DFT results

Task: estimate the r²SCAN+rVV10 result for the neutral Mg vacancy (5-fold site) in Mg3MnN3 (No. 63) (28 atoms/cell).
Answer: net spin moment of the cell 2 μB and largest spin moment on one atom 1.780 μB

Q: What does revPBE0 give for Pb substituting for Ga (site 2 of 4) in In2Ga4P5As (P3m1) (25% Pb) (remark: doubtful)?
A: The net spin moment of the cell is 0.500 μB and the largest spin moment on one atom is 0.117 μB.

Q: What does r2SCAN give for a neutral Cu interstitial in Fr2NiCl6 (Fm-3m) (36-atom cell) (remark: doubtful)?
A: The net spin moment of the cell is 1 μB and the largest spin moment on one atom is 0.917 μB.

Task: estimate the r2SCAN result for substitutional Fe on the Ir site in Ir2O6Sr (No. 162) (1 in every 6 substituted) (remark: doubtful: two programs disagree under PBEsol).
Answer: net spin moment of the cell 5.01 μB

Q: What does HSE12s give for substitutional Zr on the Sr site in tetragonal perovskite O3RuSr (No. 140) (1 in every 8 substituted)?
A: The net spin moment of the cell is 14 μB and the largest spin moment on one atom is 1.194 μB.

Task: estimate the r2SCAN result for substitutional S on the Cl site (site 2 of 2) in ordered AgCl0.75Br0.25 (No. 121) (1 in every 12 substituted) (remark: doubtful).
Answer: net spin moment of the cell 0.333 μB and largest spin moment on one atom 0.099 μB

Task: estimate the PBEsol+SOC result for the neutral H vacancy (site 1 of 2) in H3Li3N2 (No. 6) (32 atoms/cell).
Answer: net spin moment of the cell 1 μB, largest spin moment on one atom 0.487 μB and largest orbital moment on one atom, in size 0.005 μB

Q: What does HSE03 give for substitutional Cr on the Pt site in PtSe2Te2Zr (No. 164) (1 in every 4 substituted)?
A: The net spin moment of the cell is 2.438 μB and the largest spin moment on one atom is 3.236 μB.

Q: What does PBEsol give for the neutral F vacancy in CuF6NaSr (No. 149) (27 atoms/cell)?
A: The net spin moment of the cell is 5 μB and the largest spin moment on one atom is 1.114 μB.

Task: estimate the vdW-DF2 result for substitutional Cd on the Al site in AlB2LuO6 (No. 148) (1 in every 4 substituted).
Answer: net spin moment of the cell 0.999 μB and largest spin moment on one atom 0.083 μB

Task: estimate the LDA result for the neutral Mg vacancy (next to 4 S) in MgS2SeZn2 (No. 156) (48 atoms/cell) (remark: doubtful: the moment doesn't fit the electron count, so bands are partly filled on this k-mesh).
Answer: net spin moment of the cell 1.56 μB and largest spin moment on one atom 0.360 μB

Task: estimate the HISS result for the neutral O vacancy (next to 1 Cr and 2 Sc) in CrIrO8Sc2 (No. 65) (24 atoms/cell).
Answer: net spin moment of the cell 8 μB and largest spin moment on one atom 1.803 μB

Task: estimate the HSE06 result for a neutral H interstitial in Br4Cl2Cs2Ru (No. 139) (36 atoms/cell).
Answer: net spin moment of the cell 7 μB and largest spin moment on one atom 1.648 μB

Task: estimate the rMS-RPBEl result for the neutral O vacancy (6-fold site) in Ba6HfO8 (No. 225) (30 atoms/cell) (remark: doubtful: the moment doesn't fit the electron count, so bands are partly filled on this k-mesh).
Answer: net spin moment of the cell 0.538 μB and largest spin moment on one atom 0.019 μB

Q: What does PBEsol give for the neutral Na vacancy in F2HNa (No. 58) (32 atoms/cell)?
A: The net spin moment of the cell is 1 μB and the largest spin moment on one atom is 0.084 μB.

Q: What does r2SCAN give for substitutional As on the Se site (site 1 of 3) in Cs2GeSe3 (No. 12) (1 in every 18 substituted)?
A: The net spin moment of the cell is 1 μB and the largest spin moment on one atom is 0.416 μB.

Q: What does r2SCAN give for substitutional Sr on the K site in AlK2NaP2 (No. 72) (1 in every 8 substituted) (remark: doubtful: the moment doesn't fit the electron count, so bands are partly filled on this k-mesh)?
A: The net spin moment of the cell is 0.778 μB and the largest spin moment on one atom is 0.083 μB.

Q: What does SOGGA give for the neutral Br vacancy (next to 2 Ca and 1 Hg) in Br6Ca2Hg (No. 12) (27 atoms/cell) (remark: doubtful)?
A: The net spin moment of the cell is 0.498 μB and the largest spin moment on one atom is 0.146 μB.

Q: What does vdW-DF-cx give for a neutral Pb vacancy in Cs2MgPb (Cmcm) (32-atom cell) (remark: doubtful: the moment doesn't fit the electron count, so bands are partly filled on this k-mesh)?
A: The net spin moment of the cell is 1.221 μB and the largest spin moment on one atom is 0.016 μB.

Task: estimate the HSE06 result for substitutional Br on the F site (2-fold site) in F5Rb2Ti (No. 123) (1 in every 20 substituted).
Answer: net spin moment of the cell 4 μB and largest spin moment on one atom 0.765 μB

Task: estimate the r2SCAN result for substitutional S on the I site in I2O2Sr2Zn (No. 12) (1 in every 12 substituted).
Answer: net spin moment of the cell 1 μB and largest spin moment on one atom 0.516 μB

Task: estimate the r²SCAN+D4 result for H substituting for O (site 4 of 5) in La2SiO5 (P21/c) (1 in 40).
Answer: net spin moment of the cell 1 μB and largest spin moment on one atom 0.068 μB

Task: estimate the r2SCAN result for a neutral As vacancy in KNa2AsS4 (I-42m) (32-atom cell).
Answer: net spin moment of the cell 1 μB and largest spin moment on one atom 0.144 μB

Task: estimate the r2SCAN result for substitutional Pb on the Ga site in Ga2O7Si2 (No. 14) (1 in every 8 substituted).
Answer: net spin moment of the cell 1 μB and largest spin moment on one atom 0.186 μB

Task: estimate the optB86b-vdW result for the neutral In vacancy in AlInN4Y2 (No. 6) (32 atoms/cell).
Answer: net spin moment of the cell 3 μB and largest spin moment on one atom 0.423 μB

Task: estimate the vdW-DF2 result for substitutional Au on the Pb site in O7PbTi3 (No. 11) (1 in every 4 substituted).
Answer: net spin moment of the cell 0.998 μB and largest spin moment on one atom 0.477 μB

Task: estimate the PBEsol result for substitutional Bi on the Hg site in stannite-type Cu2HgSiTe4 (1 in every 5 substituted) (remark: doubtful).
Answer: net spin moment of the cell 0.249 μB and largest spin moment on one atom 0.052 μB

Task: estimate the HSE06 result for the neutral Zn vacancy in ordered ZnS0.25Se0.75 (No. 215) (32 atoms/cell) (remark: doubtful).
Answer: net spin moment of the cell 0.250 μB and largest spin moment on one atom 0.038 μB

Task: estimate the r²SCAN+rVV10 result for substitutional Mn on the Ru site in La4MgRu (No. 216) (1 in every 4 substituted) (remark: doubtful: the moment doesn't fit the electron count, so bands are partly filled on this k-mesh).
Answer: net spin moment of the cell 1.801 μB and largest spin moment on one atom 3.887 μB

Task: estimate the LDA result for substitutional Rh on the Si site in Bi2O9Si3 (No. 176) (1 in every 6 substituted).
Answer: net spin moment of the cell 1 μB and largest spin moment on one atom 0.516 μB

Q: What does r²SCAN+D3(BJ) give for neutral interstitial N in InN6Sc2Y3 (No. 164) (36 atoms/cell)?
A: The net spin moment of the cell is 1 μB and the largest spin moment on one atom is 0.165 μB.

Task: estimate the TASK result for substitutional Bi on the Zn site in O3SeZn (No. 62) (1 in every 8 substituted).
Answer: net spin moment of the cell 0.994 μB and largest spin moment on one atom 0.348 μB